{"formula": "Ba3Al3N5", "sg": "No. 2", "xc": "r2SCAN", "BTE-calculated LTC along the a axis at room temperature using r2SCAN [W/(m·K)]": 4.00, "b-axis lattice thermal conductivity at room temperature from the Boltzmann transport equation with r2SCAN [W/(m·K)]": 4.46, "lattice thermal conductivity along the c axis at room temperature (BTE, r2SCAN) [W/(m·K)]": 4.78, "phonon mean free path at which the normalized cumulative κ_L reaches 0.5 (BTE with r2SCAN, T = 300 K) [nm]": 60.8, "lattice contribution to the thermal conductivity at room temperature (directional average, single isotope per element, r2SCAN + BTE) [W/(m·K)]": 4.37, "proportion of heat-carrying phonon scattering due to four-phonon interactions in an r2SCAN BTE calculation at room temperature [%]": 5.0}